Simulation summary

- α-Al2O3 [R-3c], Y-Zn pair (Y_Al–Zn_Al), charge -1, atom: O with 2 Al at 1.75 to 1.83 Å, 1 Y at 2.04 Å and 1 Zn at 2.18 Å, 2.0 Å from the defect: HSE06 ΔSCF on r²SCAN geometries (remark: such values missed their lab check) core-level O 1s binding-energy shift (relative to the perfect crystal) -1.33 eV
- amorphous indium gallium zinc oxide with an atomic ratio of In:Ga:Zn = 3:2:1, O atom (neighbours In at 2.11 Å (which has 6 O), In at 2.16 Å (6 O), Zn at 2.27 Å (5 O), In at 2.32 Å (6 O)), melt-quench model no. 3, without defects: HSE06 ΔSCF on r²SCAN geometries (remark: not checked against measurements; a learned potential made the glass) core-level O 1s binding-energy shift (relative to its element's mean in the defect-free film) -0.49 eV
- amorphous indium-gallium oxide (1:1 In:Ga), O atom (neighbours Ga at 1.84 Å (which has 4 O), In at 2.03 Å (6 O), In at 2.08 Å (5 O); 2.5 Å from the defect) at interstitial H (charge -1; as H on metal; nearest metals In at 1.8 Å, In at 2.2 Å, In at 2.5 Å, Ga at 3.0 Å and Ga at 3.2 Å): LAK ΔSCF on r²SCAN geometries (remark: not checked against measurements; a learned potential made the glass; usually not the lowest form at this charge; without the cell's charged background, about 0.2 eV higher per unit of positive charge) core-level O 1s binding-energy shift (relative to its element's mean in the defect-free film) 0.08 eV
- monoclinic HfO2 [P21/c], interstitial W, charge +4, atom: O with 1 W at 2.17 Å, 3 Hf at 2.19 to 2.25 Å and 3 O at 2.41 to 2.63 Å, 2.2 Å from the defect: r²SCAN ΔSCF (remark: such values missed their lab check; the ground state's spin is unsure) core-level O 1s binding-energy shift (relative to the same site in the perfect crystal) 1.21 eV, core-level O 1s binding-energy shift (relative to the mean over O's sites in the perfect crystal) 1.46 eV, initial-state part of the O 1s shift (relative to the same site in the perfect crystal) 1.43 eV, final-state (screening) part of the O 1s shift (relative to the same site in the perfect crystal) -0.22 eV